Calculated properties

1. monoclinic hafnium oxide, F dopant on an O site neighboring a La dopant on a Hf site: PBE0 binding energy (positive if they attract) (F_O(+1) + La_Hf(0) → F_O–La_Hf(+1)) 0.32 eV, binding energy (positive if they attract) (F_O(+1) + La_Hf(-1) → F_O–La_Hf(0)) 0.54 eV, binding energy (positive if they attract) (F_O(-1) + La_Hf(-1) → F_O–La_Hf(-2)) 0.60 eV